B20 osmium monosilicide by AM05 → energy of formation -0.4 eV/atom; vs lab value: formation enthalpy -65.2 kJ/mol (298 K)